First-principles data

With r2SCAN+U shifted to the HSE06 gap, we obtain for Rb$_2$Nb$_6$VCl$_{18}$ in R$\bar{3}$, no. 148 a theoretical E$_{onset}$ − E$_g$ of 0.01 eV, a direct-transition absorption onset at α = 10 × 10⁴ cm⁻¹ of 1.61 eV, a direct optical absorption coefficient α at λ = 589 nm of 2.6 per μm and an ideal solar cell efficiency η (thickness L = 0.5 μm, direct absorption) of 23.5 %.

Calculations on GaSb in R$\bar{3}$m, no. 166 with r2SCAN+rVV10 yield a Bader volume averaged over Ga sites of 21.5 Å3 and a Bader volume averaged over Sb sites of 35.8 Å3.

Calculations on Rb$_3$AsSe$_{16}$ in Fd$\bar{3}$, no. 203 with r2SCAN+rVV10 yield a shortest As–Se distance of 2.33 Å, a shortest Se–Se bond length of 2.39 Å and a shortest Rb–Se distance of 3.58 Å.

Calculations on CaIn5 in Immm with DFT-r2SCAN yield a shear modulus G of 10.3 GPa, a Young's modulus E of 28.7 GPa, a Poisson's ratio σ of 0.39, a calculated density of 6.51 g/cc, a modulus of hydrostatic compression of 43.1 GPa and a universal anisotropy factor A$_U$ of 3.5.

With r2SCAN+U, we obtain for spinel Ni$_3$O$_4$ a local magnetic moment on O of 0.20 μ_B.

With r2SCAN+rVV10, we obtain for SrInSe2 in P1 a density-of-states mass of conduction electrons of 0.33 m_e, an effective conduction band density of states (300 K) of 4.7e+18 cm^-3, an energy difference between the first and second conduction bands of 0.87 eV, a hole effective mass m$_p$* of 0.81 m_e, a m*$_{DOS}$,h of 1.3 m_e and a hole effective density of states (Nv) at 300 K of 3.8e+19 cm^-3.

With r2SCAN+rVV10, we obtain for Sn5AsSe4 in I4/m a shortest Sn–As distance of 2.87 Å and a shortest Sn–Se distance of 2.94 Å.

Calculations on V4Al2CN in P-3m1 with DFT-r2SCAN yield an unscreened free-carrier plasma energy ħω_p of 3.90 eV, an unscreened plasma energy (minimum over polarisation directions) of 1.80 eV, a lowest plasmon energy of 18.27 eV, a solar-weighted absorptance of an optically thick sample of 47 %, a visible light transmittance of a 10 nm film of 25 % and an energy width ΔE of the hyperbolic window of 0.00 eV.

Calculations on Na$_4$Y$_3$NpS$_8$ in R$\bar{3}$m, no. 166 with r2SCAN shifted to the HSE06 gap yield a n$_o$(589 nm) of 2.66 and an index of refraction along c at a wavelength of 589 nm of 2.20.

With DFT-r2SCAN, we obtain for Ti$_4$AgIn$_5$ in P4/mmm, no. 123 a magnetic moment of 0.0 μ_B/atom.

Calculations on Li$_3$Y$_2$ScS$_6$ in C2/m, no. 12 with DFT-r2SCAN yield a V$_{zz}$(Y) of 1.29 ×10²¹ V/m², a η$_Q$(Y) of 0.07, a V$_{zz}$(Sc) of -0.094 ×10²¹ V/m², a η$_Q$(Sc) of 0.87, an abs(C$_Q$) for Sc of 0.502 MHz and a Sc NQR frequency ν$_{NQR}$ (highest line) of 0.099 MHz.

With DFT-HSE06, we obtain for BaCaFe4O7 in Cc a theoretical E$_g$ of 2.1 eV.

Calculations on LaTaO$_4$ in P2/c, no. 13 with DFT-HSE06 yield a theoretical E$_g$ of 5.5 eV.

With DFT-r2SCAN, we obtain for AgMg$_2$GaS$_4$ in I$\bar{4}$2m, no. 121 a basal-plane hole effective mass of 2.3 m_e and a c-axis hole effective mass of 6.1 m_e.

With DFT-r2SCAN, we obtain for ZrFe$_4$Al$_8$ in I4/mmm, no. 139 a theoretical E$_g$ of 0.0 eV.

With DFT-r2SCAN, we obtain for LaNbRh2Sb2 in Pmn21 a c-axis hole effective mass of 0.72 m_e, a hole effective mass along [100] of 2.2 m_e and a hole effective mass along b of 13 m_e.